Calculated properties

Q: What does DFT (PBEsol) give for CoSnO₃ (R3̄) (remark: not the ground state)?
A: The cell volume per atom is 11.2 Å^3/atom.

Task: estimate the LDA (VWN) result for AuInCl4 (C2/m) (at 2 GPa) (remark: doubtful).
Answer: hole conductivity effective mass (directional harmonic mean) 2.434 m_0